DFT results

transition state for conversion of TaCl5 and HCOOH into Ta(HCOO)Cl4 and HCl by homogeneous vapor-phase protonolysis, via the spin-singlet route by ωB97X-D3(BJ) => forming H–Cl bond length 1.29 angstrom, Mayer bond order of the forming H-Cl bond 0.95
(112) surface of tetragonal (P42/nmc) HfO2, indexed on the primitive cell, with water at a chemical potential of -1.5 eV from a free molecule's energy at 0 K, lowest termination found by r²SCAN+rVV10 (remark: not checked against measurements) => water coverage 2.7 H2O per nm²
interstitial F at the Σ3 (112)[1-10] symmetric tilt grain boundary in L12 Al3Sc, areal solute density 1/1.64 nm⁻² by RPBE (remark: not checked against measurements; the cut leaves faces that lie above the crystal's plain ones) => change in ideal work of separation per segregant atom, Rice-Wang thermodynamic model, segregant at its most favourable site on either fracture surface (negative if embrittling) -2.14 eV
reaction Mo((CH3)3CN)2Cl2* + Al(CH3)2* → Mo((CH3)3CN)2Cl* + Al(CH3)2Cl* on Mo(110) by harmonic transition-state theory on rev-vdW-DF2 (remark: this method missed its lab check on barriers; a lower path, on which other bonds change too, may exist; the barrier may be far too high, as the path may not begin at the reactant's lowest pose; further bonds break past the saddle) => log10 of the forward rate coefficient in s⁻¹ per surface site at 200 °C, for unit coverages of the reactants 5.7, log10 of the forward rate coefficient in s⁻¹ per surface site at 300 °C, for unit coverages of the reactants 6.8, log10 of the forward rate coefficient in s⁻¹ per surface site at 400 °C, for unit coverages of the reactants 7.7, log10 kb (s⁻¹ per site, unit coverages) at 300 °C 9.7
InGaZnO4 in the amorphous phase, O atom (bonded to 1 In, 1 Ga and 2 Zn; 3.05 Å from the defect) at interstitial H (charge -1; as H on metal; nearest metals Zn at 1.6 Å, In at 1.9 Å, Zn at 2.6 Å, Ga at 3.0 Å and In at 3.3 Å) by LAK on r²SCAN geometries (remark: such values missed their lab check; a learned potential made the glass; usually not the lowest form at this charge) => ¹⁷O quadrupolar coupling constant C_Q -1.19 MHz
transfer of one hydrogen atom from SiH3N(CH3)2* to the surface, leaving SiH2N(CH3)2*, on NiSi(111) (Ni/Si-terminated, 1.7 preadsorbed CH2CHCH2/nm²), surface cell area 1.16 nm² by r²SCAN+rVV10//rev-vdW-DF2 (remark: the same calculation in rev-vdW-DF2 missed its lab check on clean surfaces' barriers; it binds differently on the clean surface; the clean surface's value is doubtful) => difference in gas-referenced transition-state energy between the covered and clean surfaces (covered − clean) 0.32 eV
gas-phase dissociative ionization e⁻ + SiMeBr → SiMe + Br⁺ + 2 e⁻ by B2GP-PLYP-D3(BJ)//ωB97X-D3(BJ) (remark: not checked against measurements) => thermochemical reaction threshold ΔE(0 K) 15.48 eV
the gas-phase dissociative ionization e⁻ + CF3CF=CHF → CHFCFCF2 + F⁺ + 2 e⁻, parent molecule: (Z)-1,2,3,3,3-pentafluoropropene by r²SCAN-D4//ωB97X-D3(BJ) => thermochemical reaction threshold ΔE(0 K) 22.33 eV